r2SCAN+rVV10 predicts that the reaction O-H* + Hf(NMe2)4 → O-Hf(NMe2)3* + HNMe2 (Hf(NMe2)4 = tetrakis(dimethylamido)hafnium) on monoclinic HfO2(001) after amination to coverages of 3.8 nm⁻² bridging NH2 and 3.8 nm⁻² bridging OH (surface cell area 1.06 nm²) (remark: the slab has a lower form) has a length of the new Hf-O bond in the product of 2.12 Å.